## SiGe:Mg (F-43m, [Mg] = 1.5×10²¹ cm⁻³, 6.25% of the Si sublattice), ordered alloy, periodic array of neutral dopants, at the undoped r2SCAN lattice, no spin-orbit coupling
LAK on r²SCAN geometries results
remark: not checked against measurements
Fermi energy measured down from the top of the valence band in the dopant-free host with as many holes and a uniform neutralizing background: 0.655 eV

## GaSb (F-43m) with Mg replacing 3.12% of the Ga atoms (5.5×10²⁰ cm⁻³), periodic array of neutral dopants, at the undoped r2SCAN+rVV10 lattice, no spin-orbit coupling
TASK on r²SCAN geometries results
remark: not checked against measurements
energy difference between the valence band edge and the Fermi level (E_v − E_F): 0.257 eV
E_C − E_F: 1.184 eV

## Ga-doped Si3Ge (P-4m2, 0.694% of Si sites substituted, 2.5×10²⁰ cm⁻³), ordered alloy, periodic array of neutral dopants, site beside 2 Si and 2 Ge, at the undoped r2SCAN lattice, site symmetry mm2, no spin-orbit coupling
LAK on r²SCAN geometries results
remark: not checked against measurements; another form is close in energy, and other methods may prefer it
hole Fermi energy E_v − E_F of the undoped host at equal hole density in the rigid-band approximation: 0.143 eV
rigid-band density of states at the Fermi level of the undoped host at the same hole concentration: 2.9e+21 per eV per cm³

## InAs:Ca (F-43m, [Ca] = 1.1×10²¹ cm⁻³, 6.25% of the In sublattice), periodic array of neutral dopants, at the undoped r2SCAN+rVV10 lattice, no spin-orbit coupling
LAK on r²SCAN geometries results
remark: not checked against measurements
hole Fermi energy E_v − E_F of the undoped host at equal hole density in the rigid-band approximation: 0.273 eV
rigid-band density of states at the Fermi level of the undoped host at the same hole concentration: 6.5e+21 per eV per cm³

## ZnSe (F-43m) with Na replacing 3.12% of the Zn atoms (6.9×10²⁰ cm⁻³), periodic array of neutral dopants, at the undoped r2SCAN lattice, no spin-orbit coupling
HSE06 on r²SCAN geometries results
remark: not checked against measurements
energy difference between the valence band edge and the Fermi level (E_v − E_F): 0.131 eV
E_C − E_F: 2.522 eV

## 3C-SiC crystal (F-43m) with 1.5×10²¹ beryllium atoms per cubic centimeter incorporated on 3.12% of its silicon sites, periodic array of neutral dopants, at the undoped r2SCAN lattice, site symmetry 3m, no spin-orbit coupling
LAK on r²SCAN geometries results
remark: not checked against measurements; another form is close in energy, and other methods may prefer it; the band is ill-defined at some k-points
energy difference between the valence band edge and the Fermi level (E_v − E_F): 0.080 eV
E_C − E_F: 2.247 eV

## Be-doped InAlP2 (P-4m2, 1.4×10²¹ cm⁻³, 12.5% of Al sites substituted), ordered alloy, periodic array of neutral dopants, at the undoped r2SCAN lattice, no spin-orbit coupling
DFT (r2SCAN) results
remark: not checked against measurements
energy difference between the valence band edge and the Fermi level (E_v − E_F): 0.294 eV
E_C − E_F: 2.206 eV

## BAs (F-43m) with Ge replacing 1.56% of the As atoms (5.7×10²⁰ cm⁻³), periodic array of neutral dopants, at the undoped r2SCAN lattice, no spin-orbit coupling
DFT (r2SCAN) results
remark: not checked against measurements
hole Fermi energy E_v − E_F of the undoped host at equal hole density in the rigid-band approximation: 0.252 eV
rigid-band density of states at the Fermi level of the undoped host at the same hole concentration: 3.5e+21 per eV per cm³